{"compound": "reaction Cu(CF3C(O)CC(CF3)O)(hfac)* → Cu(hfac)* + CF3C(O)CC(CF3)O* on Al/Cu-terminated θ-CuAl2(101)", "system": "hfac: hexafluoroacetylacetonate", "method": "rev-vdW-DF2", "Cu-O separation at the saddle point for the dissociating bond [Å]": 2.31, "transition-state imaginary-mode wavenumber with immobile slab atoms, sign dropped [cm^-1]": 15, "net charge on the adsorbate at the saddle point (Bader partitioning) [e]": -3.19, "ΔE_ZPE‡ for the forward reaction [eV]": -0.02}
{"compound": "reaction Cu(CF3C(O)CC(CF3)O)(cod)* → Cu(cod)* + CF3C(O)CC(CF3)O* on Al/Cu-terminated η2-CuAl(001) (axes b < c < a)", "system": "cod: 1,5-cyclooctadiene", "method": "rev-vdW-DF2", "Cu-O separation at the saddle point for the dissociating bond [Å]": 2.30, "transition-state imaginary-mode wavenumber with immobile slab atoms, sign dropped [cm^-1]": 17, "net charge on the adsorbate at the saddle point (Bader partitioning) [e]": -1.57, "ΔE_ZPE‡ for the forward reaction [eV]": -0.01}